DFT results

| Formula | Space group | System | Theory | Remark | Result |
|---|---|---|---|---|---|
| Hf4ZrN4 (hafnium zirconium nitride) | I4/m | neutral N monovacancy, 36-atom cell, μi = μi(pure element) | hybrid DFT (HSE06) | doubtful: it includes the strain energy of another functional's geometry | ΔEf 3.5 eV |
| RuIrCuAl | P4mm | (110) surface, 8.1 Å film | DFT (LDA) | doubtful: it includes the strain energy of another functional's geometry | E_surf 2.6 J m-2 |
| Hf5C3Sn2 | C2/m | neutral Sn vacancy, 30-atom cell, from the pure elements | r2SCAN+SOC | doubtful: it includes the strain energy of another functional's geometry | ΔEf 2.6 eV |
| Pt2Cu3 | C2/m | neutral Cu vacancy (site 1 of 2), 30-atom cell, Pt-rich | DFT (r2SCAN) | - | ΔEf 1.1 eV |
| intermetallic YPdGa | Pnma | - | PET-MAD-S 1.6 (machine-learned potential) | - | formation energy -1.0 eV atom⁻¹ |
| Sn3Ge7Si2 | Cm | Al substituting for Ge (site 3 of 7), 1 in 21 | r2SCAN+rVV10 | doubtful: it includes the strain energy of another functional's geometry | substitution energy 0.2 eV |
| RuB2 (ruthenium boride) | Pmmn | substitutional Mg impurity at the Ru site, substitution level 1/8 | SevenNet-l3i5 (machine-learned potential) | - | substitution energy 1.2 eV |
| Ir2S3 (iridium sulfide) | Pbcn | (010) face, 12.0-Å-thick slab | hybrid DFT (HSE06) | - | calculated smallest valence-to-conduction band gap at the same k-point 0.929 eV |
| intermetallic Co2NiAl3 | P3m1 | - | EAM (force field) | - | bulk modulus 164 GPa |
| Nb3Au | Pm-3n | Mo substituting for Au, 1 in 8 | DFT (r2SCAN) | - | substitution energy -0.2 eV |
| Pb7STe6 | C2/m | substitutional Sn impurity at the Pb site (site 4 of 4), substitution level 1/21 | DFT (PBEsol) | - | calculated largest Eg near the Fermi energy 0.447 eV; calculated gap between the highest occupied and lowest unoccupied levels 0.447 eV |
| intermetallic Zr5ZnSn3 | P63/mcm | substitutional Ga impurity at the Zn site, substitution level 1/4 | DFT (r2SCAN) | - | a 8.677 Å; c 5.894 Å; average distance from the dopant site to its 8 nearest neighbors 2.785 Å; volume change per atom 0.123 % |
| Ag3SbTe4 | C2/m | - | DFT (r2SCAN) | - | N(E) within ~0.4 eV of EF 0.417 states/eV per atom |
| Ag2PbGeS4 | Ama2 | neutral Ag antisite on the Ge site, 32-atom cell, μi = μi(pure element) | DFT (r2SCAN) | - | ΔEf 3.4 eV |
| SrRuP | P4/nmm | - | DFT (r2SCAN) | - | N(E) within ~0.2 eV of EF 0.534 states/eV per atom |
| SrCuInSe3 | P21/m | - | r2SCAN+D3(BJ)-ATM | - | average volume per atom 24 Å³ per atom |
| Hf5Cu3 | P4/mmm | neutral Cu vacancy (13-fold site), 32-atom cell | DFT (PBEsol) | - | N(E) within ~0.4 eV of EF 0.773 states/eV per atom |
| (100) GaAl4P2As3 surface | I-4m2 | 7.9-Å-thick slab | DFT (PBEsol) | - | ionization potential 5.4 eV |
| V5Se4 (vanadium selenide) | I4/m | (101) face, 12.3-Å-thick slab | hybrid DFT (HSE06) | - | calculated bandgap 0.0 eV |
| InBiO2 | - | (10-10) film, about 9 Å thick (on the ordered crystal's own axes), with Au for the outermost Bi | v2-sregTM | - | work function φ 4.1 eV |
| HfCrSi | Pnma | (010) surface, 6.8 Å film | hybrid DFT (HSE06) | doubtful: it includes the strain energy of another functional's geometry | E_surf 2.6 J m-2 |
| FrNbF6 (francium niobium fluoride) | R-3 | - | PET-MAD-S 1.6 (machine-learned potential) | - | formation energy -3.4 eV atom⁻¹ |
| (110) CaC4O4 surface | I41/amd | 4.9-Å-thick slab | HISS | - | calculated smallest valence-to-conduction band gap at the same k-point 6.041 eV |
| V2TiMoO8 (vanadium titanium molybdenum oxide) | Cmm2 | (010) face, 9.9-Å-thick slab | DFT (PBEsol) | - | magnetic moment per atom 0.3 Bohr magnetons per atom |
| intermetallic Pd2Cu3 | C2/m | substitutional Au impurity at the Pd site, substitution level 1/12 | MS-B86bl | - | N(E) within ~0.4 eV of EF 0.429 states/eV per atom |
| CoPd2 | C2/m | (100) surface, 4.8 Å film | hybrid DFT (HSE06) | doubtful | work function φ 4.7 eV |
| (110) intermetallic Ni2CuAl3 surface | P4/mmm | 6.1-Å-thick slab | DFT (r2SCAN) | - | avg. NN distance rNN 2.454 Å; film thickness measured between the outermost atomic centers 4.237 Å; min. internuclear distance 2.381 Å |
| NbCr6SnGe5 (niobium chromium tin germanide) | P-6m2 | - | DFT (PBEsol) | - | N(E) within ~0.4 eV of EF 1.032 states/eV per atom |
| YSc4AlN6 | Pm | neutral Sc vacancy (site 2 of 4), 24-atom cell | hybrid DFT (HSE06) | doubtful: the moment doesn't fit the electron count, so bands are partly filled on this k-mesh | calculated largest Eg near the Fermi energy 0.904 eV; calculated gap between the highest occupied and lowest unoccupied levels 0.000 eV; net magnetic moment of the simulation cell (spin only) 2 Bohr magnetons; largest local magnetic moment (spin contribution) 0.522 Bohr magnetons |
| CuBiO3 (copper bismuth oxide) | Pnma | (100) face, 6.6-Å-thick slab | hybrid DFT (HSE06) | doubtful: it includes the strain energy of another functional's geometry | E_surf 0.3 J m-2 |
| Zr2Pt3NiSi4 | P-4m2 | - | HSE12 | - | N(E) within ~0.4 eV of EF 0.196 states/eV per atom |
| intermetallic Ag3ZnIn3 | P63/mmc | - | MS0 | - | N(E) within ~0.4 eV of EF 0.310 states/eV per atom |